Calculated properties

r²SCAN predicts that Cu4PdLa (Cmmm) has a ρ_calc of 8.672 g/cm^3, an avg. NN distance rNN of 2.590 angstrom, a unit-cell parameter a of 4.991 angstrom, a cell parameter along the b axis of 9.400 angstrom, a length of lattice vector c of 4.077 angstrom and a first-shell ⟨d⟩ at the Cu site of 2.635 angstrom. r²SCAN gives GaAu2Mn (Fm-3m) (ε_[110] = -1.2%, uniaxial) a ρ_calc of 13.13 g/cm^3, an avg. NN distance rNN of 2.765 angstrom, a shortest bond length from Au to its first coordination sphere of 2.764 angstrom, a longest center-to-vertex distance in the Au coordination polyhedron of 2.781 angstrom and a mean lateral strain ε_lat of 0.527 %. HSE predicts that ordered In0.75Ga0.25P0.5Sb0.5 (C2) has a ρ_calc of 5.252 g/cm^3, an avg. NN distance rNN of 2.530 angstrom, a unit-cell parameter a of 13.54 angstrom, a cell parameter along the b axis of 6.129 angstrom, a length of lattice vector c of 6.118 angstrom and a conventional unit cell angle β of 116.3 degrees. r²SCAN gives beta1-Cu3Al (Fm-3m) (+1% uniaxial strain along [001]) a ρ_calc of 7.466 g/cm^3, an avg. NN distance rNN of 2.505 angstrom, a shortest bond length from Cu to its first coordination sphere of 2.505 angstrom, a longest center-to-vertex distance in the Cu coordination polyhedron of 2.505 angstrom and a mean lateral strain ε_lat of -0.429 %. r²SCAN gives Ga3AgLa2 (Cm) a ρ_calc of 7.075 g/cm^3, an avg. NN distance rNN of 2.811 angstrom, a unit-cell parameter a of 10.79 angstrom, a cell parameter along the b axis of 4.681 angstrom, a length of lattice vector c of 7.716 angstrom and a conventional unit cell angle β of 134.2 degrees. r²SCAN+rVV10 gives Zr3Te2S2Se2 (Cm) a ρ_calc of 5.173 g/cm^3, an avg. NN distance rNN of 2.658 angstrom, a unit-cell parameter a of 14.41 angstrom, a cell parameter along the b axis of 3.796 angstrom, a length of lattice vector c of 9.214 angstrom and a conventional unit cell angle β of 107.0 degrees. GGA-PBEsol predicts that InAg2 (Immm) has a ρ_calc of 9.938 g/cm^3, an avg. NN distance rNN of 2.891 angstrom, a unit-cell parameter a of 3.250 angstrom, a cell parameter along the b axis of 3.784 angstrom, a length of lattice vector c of 8.984 angstrom and a mean Ag-site bond distance (CN = 12) of 2.977 angstrom. r²SCAN predicts that Ag2Sb (Fm-3m) has a ρ_calc of 8.044 g/cm^3, an avg. NN distance rNN of 2.828 angstrom, a unit-cell parameter a of 6.532 angstrom and a mean Ag-site bond distance (CN = 4) of 2.828 angstrom. r²SCAN gives HfTiMnPd (P4mm) a ρ_calc of 10.39 g/cm^3, an avg. NN distance rNN of 2.655 angstrom, a unit-cell parameter a of 3.104 angstrom, a length of lattice vector c of 6.431 angstrom and a mean Pd-site bond distance (CN = 14) of 2.950 angstrom. GGA-PBEsol gives NiAlP (P-6m2) a ρ_calc of 4.854 g/cm^3, an avg. NN distance rNN of 2.330 angstrom, a unit-cell parameter a of 3.697 angstrom, a length of lattice vector c of 3.371 angstrom and a mean Al-site bond distance (CN = 12) of 2.720 angstrom. HSE predicts that KCaI3 (potassium calcium triiodide) (R-3) has a ρ_calc of 3.312 g/cm^3, an avg. NN distance rNN of 3.220 angstrom, a unit-cell parameter a of 8.237 angstrom, a length of lattice vector c of 23.54 angstrom and a mean nearest-neighbour (NN) distance of iodine for a coordination number of 4 of 3.362 angstrom. Measurements on KCaI3 (Cmcm) find a density of 3.81 g/cm³. r²SCAN gives HfY2O3 (I4/mmm) a ρ_calc of 8.382 g/cm^3, an avg. NN distance rNN of 2.311 angstrom, a unit-cell parameter a of 3.334 angstrom, a length of lattice vector c of 14.42 angstrom and a mean O-site bond distance (CN = 6) of 2.380 angstrom. r²SCAN predicts that ordered Ga2P0.5Sb0.5Bi (R3m) has a ρ_calc of 6.267 g/cm^3, an avg. NN distance rNN of 2.578 angstrom, a unit-cell parameter a of 4.297 angstrom, a length of lattice vector c of 42.23 angstrom and a mean Bi-site bond distance (CN = 4) of 2.696 angstrom. r²SCAN+D3(BJ) predicts that LuClI2 (P21/m) has a ρ_calc of 5.609 g/cm^3, an avg. NN distance rNN of 2.863 angstrom, a unit-cell parameter a of 7.855 angstrom, a cell parameter along the b axis of 3.891 angstrom, a length of lattice vector c of 9.644 angstrom and a conventional unit cell angle β of 111.2 degrees. r²SCAN predicts that Zn4Hg3Se7 (I-4m2) has a ρ_calc of 6.600 g/cm^3, an avg. NN distance rNN of 2.509 angstrom, a unit-cell parameter a of 4.135 angstrom, a length of lattice vector c of 41.66 angstrom and a mean Se-site bond distance (CN = 4) of 2.551 angstrom. GGA-PBEsol predicts that Y2La3Ag (P4/mmm) has a ρ_calc of 6.292 g/cm^3, an avg. NN distance rNN of 3.383 angstrom, a unit-cell parameter a of 3.684 angstrom, a length of lattice vector c of 13.65 angstrom and a mean Ag-site bond distance (CN = 12) of 3.382 angstrom. r²SCAN predicts that SnHfCa2O6 (C2/m) has a ρ_calc of 6.192 g/cm^3, an avg. NN distance rNN of 2.110 angstrom, a unit-cell parameter a of 9.714 angstrom, a cell parameter along the b axis of 5.683 angstrom, a length of lattice vector c of 5.624 angstrom and a conventional unit cell angle β of 125.1 degrees. r²SCAN predicts that Pb3Ge5 (R3m) has a ρ_calc of 7.189 g/cm^3, an avg. NN distance rNN of 2.634 angstrom, a unit-cell parameter a of 3.942 angstrom, a length of lattice vector c of 50.71 angstrom and a mean Pb-site bond distance (CN = 4) of 3.198 angstrom. r²SCAN predicts that AlGa3In3P7 (R3m) has a ρ_calc of 4.184 g/cm^3, an avg. NN distance rNN of 2.408 angstrom, a unit-cell parameter a of 3.993 angstrom, a length of lattice vector c of 68.76 angstrom and a mean P-site bond distance (CN = 4) of 2.450 angstrom. r²SCAN predicts that MgSr5O6 (C2/m) has a ρ_calc of 4.860 g/cm^3, an avg. NN distance rNN of 2.420 angstrom, a unit-cell parameter a of 6.165 angstrom, a cell parameter along the b axis of 10.70 angstrom, a length of lattice vector c of 6.138 angstrom and a conventional unit cell angle β of 109.5 degrees. r²SCAN predicts that Sn2Cd2HgTe5 (Imm2) has a ρ_calc of 7.266 g/cm^3, an avg. NN distance rNN of 3.046 angstrom, a unit-cell parameter a of 4.391 angstrom, a cell parameter along the b axis of 6.149 angstrom, a length of lattice vector c of 22.02 angstrom and a mean Cd-site bond distance (CN = 6) of 3.060 angstrom. HSE predicts that ordered Mg0.5Hg0.5S (Pmn21) has a ρ_calc of 4.953 g/cm^3, an avg. NN distance rNN of 2.478 angstrom, a unit-cell parameter a of 4.107 angstrom, a cell parameter along the b axis of 8.155 angstrom, a length of lattice vector c of 5.787 angstrom and a mean nearest-neighbour (NN) distance of sulfur for a coordination number of 4 of 2.508 angstrom. rev-vdW-DF2 predicts that GeP (germanium monophosphide) (P-3m1) has a ρ_calc of 4.217 g/cm^3, an avg. NN distance rNN of 2.382 angstrom, a unit-cell parameter a of 3.712 angstrom, a length of lattice vector c of 6.837 angstrom and a mean Ge-site bond distance (CN = 4) of 2.407 angstrom. Experiment gives GeP (tetragonal high-pressure phase (distorted NaCl), quenched, I4mm) a density of 4.9 g/cm³ (X-ray density). HSE predicts that AgFeO2 (silver iron oxide) (I-42d) has a ρ_calc of 5.806 g/cm^3, an avg. NN distance rNN of 1.997 angstrom, a unit-cell parameter a of 5.068 angstrom, a length of lattice vector c of 8.717 angstrom and a mean O-site bond distance (CN = 2) of 1.868 angstrom. In the lab, AgFeO2 (delafossite, R-3m) shows a density of 6.39 g/cm³ (single crystal, Berman balance in toluene). r²SCAN gives MgZn3S2Te2 (R3m) a ρ_calc of 4.491 g/cm^3, an avg. NN distance rNN of 2.458 angstrom, a unit-cell parameter a of 4.109 angstrom, a length of lattice vector c of 40.95 angstrom and a mean Mg-site bond distance (CN = 4) of 2.706 angstrom. r²SCAN predicts that Zr6MnFe2Rh3 (Cmmm) has a ρ_calc of 8.367 g/cm^3, an avg. NN distance rNN of 2.778 angstrom, a unit-cell parameter a of 4.578 angstrom, a cell parameter along the b axis of 13.72 angstrom, a length of lattice vector c of 6.462 angstrom and a mean nearest-neighbour (NN) distance of manganese for a coordination number of 8 of 2.763 angstrom. r²SCAN+rVV10 gives MnCd2I6 (P-31m) a ρ_calc of 5.470 g/cm^3, an avg. NN distance rNN of 2.931 angstrom, a unit-cell parameter a of 7.285 angstrom, a length of lattice vector c of 6.877 angstrom and a mean Cd-site bond distance (CN = 6) of 2.989 angstrom. r²SCAN+rVV10 gives Ti2MoS5Se (P3m1) a ρ_calc of 4.158 g/cm^3, an avg. NN distance rNN of 2.429 angstrom, a unit-cell parameter a of 3.370 angstrom, a length of lattice vector c of 17.50 angstrom and a mean Mo-site bond distance (CN = 6) of 2.441 angstrom. r²SCAN gives HfO2 (hafnium dioxide) (Pa-3) a ρ_calc of 10.18 g/cm^3. Experimentally, HfO2 (phase not stated) has a density of 10.108 g/cm³ (X-ray diffraction). HSE gives ordered BeSnP1.5Sb0.5 (C2) a ρ_calc of 4.537 g/cm^3, an avg. NN distance rNN of 2.305 angstrom, a unit-cell parameter a of 12.40 angstrom, a cell parameter along the b axis of 5.567 angstrom, a length of lattice vector c of 5.553 angstrom and a conventional unit cell angle β of 116.2 degrees. r²SCAN predicts that ZnRh2Ge (P4/mmm) has a ρ_calc of 10.52 g/cm^3, an avg. NN distance rNN of 2.586 angstrom, a unit-cell parameter a of 3.004 angstrom, a length of lattice vector c of 6.015 angstrom and a mean Ge-site bond distance (CN = 8) of 2.568 angstrom. r²SCAN gives NiBa2N2 (Fmmm) a ρ_calc of 5.586 g/cm^3, an avg. NN distance rNN of 2.157 angstrom, a unit-cell parameter a of 5.803 angstrom, a cell parameter along the b axis of 5.806 angstrom, a length of lattice vector c of 12.75 angstrom and a mean Ba-site bond distance (CN = 5) of 2.880 angstrom.